Computed values

HSE06 gives the AlCoIrMn(1 1 0) surface (space group F-43m, #216) (10.3 Å thick film) a computed energy gap of 0.0 eV.
HSE06 predicts that the BiInTe2(11-20) surface (space group R-3m, #166) (4.5 Å thick film) has a computed energy gap of 1.0 eV.
PBEsol predicts that the CGeSi2(1 0 0) surface (space group C2, #5) (12.0 Å thick film) (remark: doubtful: the gap is so narrow that the bands may be crossed or inverted) has a computed energy gap of 0.1 eV.
PBEsol predicts that a film with its surfaces parallel to the (010) planes of MgNi5 (about 11 Å thick, with palladium in place of the outermost nickel) has a computed energy gap of 0.0 eV.